First-principles data

| formula | case | method | remark | vacancy-mediated migration barrier of substitutional F on Ir sites along [-101], as an F–vacancy pair [eV] | vacancy-mediated migration barrier of substitutional F on Ir sites along [1-21], as an F–vacancy pair [eV] | migration activation energy Em of the F interstitial along [-101] [eV] | migration activation energy Em of the F interstitial along [1-21] [eV] |
|---|---|---|---|---|---|---|---|
| F diffusion along the coherent interface of Ir(111) with Ru(0001) | 1:1 lattice match, 0° rotation, strains of 0.5% and 0.5% in Ru | RPBE | the same calculation in r2SCAN missed its lab check; an idealized interface | 2.36 | 2.36 | 0.92 | 0.92 |